harmonic transition-state theory on optB88-vdW//rev-vdW-DF2 predicts that the reaction Al(CH3)2(Cp)* → Al(CH3)(Cp)* + CH3* on Al/Ni-terminated NiAl(110) (remark: the same calculation in rev-vdW-DF2 missed its lab check on barriers) has a log10 of the forward rate constant in s⁻¹ at 200 °C of 11.3, a log10 of the forward rate constant in s⁻¹ at 300 °C of 11.7, a log10 of the forward rate constant in s⁻¹ at 400 °C of 12.0, a log10 of the reverse reaction rate per site in s⁻¹ at unit coverages and 300 °C of 12.0 and a log10 of the reactive sticking coefficient at 300 °C of 0.0. DFT (PBEsol) gives a foreign Ru atom on the (111) crystal face of Cu (space group Fm-3m, cubic) (unreconstructed vicinal (332) surface, close-packed B-type steps (triangular microfacet), terrace width 11.7 Å, one Ru per 7.6 Å of step length, relative to Ru substituting for a surface Cu atom at the terrace center) (remark: not checked against measurements) a site energy of the solute embedded in the step edge in place of one copper atom of 0.52 eV, a substitutional site energy at a surface-layer Cu position at the step bottom of -0.31 eV, a site energy of the solute adsorbed at the step, with a bulk reservoir for the extra copper atom of 1.30 eV and a site energy of the solute adsorbed on the terrace, with a bulk reservoir for the extra copper atom of 2.47 eV.